First-principles data

bare α-Al2O3 (0001) substrate, surface O atom (bonded to 3 Al, and to C of the adsorbate; level with the adsorbate-free surface's top heavy atom) beside intact adsorbed C2H2, adsorption density 0.73 nm⁻² by r2SCAN on r2SCAN+rVV10 geometries => ground-state partial charge on O from Bader analysis -1.44 e, Bader charge of O with the core hole (hole charge included) -0.85 e
ZrHfO4 [Pc, No. 7], Sr at the Hf position paired with N at the O position, polar orthorhombic, layer-by-layer Hf/Zr ordering on (001), defect charge +1, O site (nearest neighbors: 2 Hf at 2.04–2.13 Å, 1 Zr at 2.17 Å) by r²SCAN => O Bader charge (one atom, 1.9 Å from the defect center) -0.91 e, O Bader charge (one atom, 2.6 Å from the defect center) -0.96 e, Zr Bader charge (one atom, 2.7 Å from the defect center) 2.58 e, Bader charge on a single O atom at 2.8 Å from the defect centre, the lower of 2 distinct values there -1.35 e, partial charge q from Bader analysis of one O atom 2.8 Å away from the defect center, the higher in signed value of 2 types there -1.29 e, O Bader charge (one atom, 2.9 Å from the defect center) -1.35 e
4H-SiC [P63mc], Al on Si's site next to O on C's site, 4H polytype, charge +1, on the Si site with 4 C at 1.88 to 1.89 Å and the C site with 4 Si at 1.88 to 1.90 Å, atom: O with 3 Si at 1.95 to 1.97 Å and 1 Al at 2.07 Å, part of the defect by r²SCAN => ground-state q_Bader(O) -1.70 e
HfSiO4 [I41/amd, No. 141], H interstitial defect paired with a missing O atom, charge state -3 by r²SCAN => O Bader charge (one atom, 3.4 Å from the defect center) -1.50 e, q_Bader(O) averaged over 2 atoms 4.3 Å from the defect center -1.48 e